First-principles data

At the PBEsol ΔSCF on r2SCAN+rVV10 geometries level, a surface W atom (bonded to 10 W, and to F of the adsorbate; 0.2 Å above the adsorbate-free surface's top heavy atom; one of 2 alike) beside reacted SF6 (split into FS (on W) and 5 × F (on W)) on bare W(110) (coverage 0.88 per nm²) (remark: its lab check passed, but had no case like this; other products may be lower) shows a W 4f7/2 core-electron binding energy (CEBE) from EF on a scale anchored to one measured line of 31.76 eV and a W 4f7/2 binding energy shift relative to the substrate peak of 0.37 eV.